Computed values

Q: What does r2SCAN+rVV10 give for the reaction Si-O + HBr → Si-Br + H-O of one molecule with one Si-O bond in SiO2 in non-crystalline form (at one 1.62 Å bond picked for a low product, with the attacked Si bonded to 4 O, and the leaving O to 2 Si at an angle of 143° to the bond, at the transition state) (remark: a learned potential made the glass)?
A: The Bader charge of the attacked Si is 3.17 e, the Bader charge of the leaving O is -1.53 e, the Bader charge of the molecule's Br is -0.63 e and the Bader charge of the transferred H is 0.63 e.

Task: estimate the rev-vdW-DF2 result for the reaction Ir(EtCp)(chd)* → Ir(chd)* + (EtCp)* on Ir(111) (chd: 1,3-cyclohexadiene) (remark: this method missed its lab check; DFT didn't follow the whole path; the saddle is mainly another motion than the bond's breaking).
Answer: activation barrier from the adsorbed reactant 0.42 eV and energy of the transition state relative to the gas-phase reactant -0.87 eV

Task: estimate the r2SCAN-D4//ωB97X-D3(BJ) result for the dissociative attachment process e + CH2Cl2 → Cl + CH2Cl⁻ in the gas phase (remark: not checked against measurements).
Answer: thermochemical threshold energy at 0 K 2.73 eV

Task: estimate the r2SCAN ΔSCF on r2SCAN+rVV10 geometries result for a C atom (bonded to 3 H and C; one of 2 alike) of gaseous methoxo(methyl)bis(methylcyclopentadienyl)zirconium (Zr(MeCp)2Me(OMe)) (free molecule) (remark: its lab check passed, but lacked some of these elements).
Answer: core-level C 1s binding energy (from the vacuum level, calibrated to one measured line) 290.45 eV, core-level C 1s binding-energy shift (relative to C bonded to 4 H in gaseous CH4) -0.39 eV, initial-state part of the C 1s shift (relative to C bonded to 4 H in gaseous CH4) 0.47 eV and final-state (screening) part of the C 1s shift (relative to C bonded to 4 H in gaseous CH4) -0.86 eV